We ran r2SCAN on La2Ca2N3 (space group R-3m, #166) and found that its mass density is 4.46 g/cm^3, its decomposition energy (negative if stable) is 13 meV atom⁻¹, its atomization energy per atom is 5.01 eV/atom and its electronic DOS g(E_F) is 0.13 per eV per atom.

When Ti2AcNaO6 (space group R3, #146) is calculated with rev-vdW-DF2, the mass density is 6.13 g/cm^3.